Calculated properties

- RePd (space group P4/mmm, no. 123): r2SCAN mass per unit volume 16.68 g/cm3, E_hull (compound itself excluded from the hull) 299 meV/atom, atomization energy per atom 5.56 eV/atom, density of states at the Fermi level 1.05 per eV per atom
- LaGeH (space group Cmcm): r2SCAN mass per unit volume 6.34 g/cm3, E_hull (compound itself excluded from the hull) -104 meV/atom, atomization energy per atom 4.28 eV/atom, density of states at the Fermi level 0.15 per eV per atom
- NiAsSe (space group P213): r2SCAN enthalpy of formation -0.3 eV/atom
- Ho₂Ni₂Sn (space group P4/mbm, no. 127): r2SCAN enthalpy of formation -0.6 eV/atom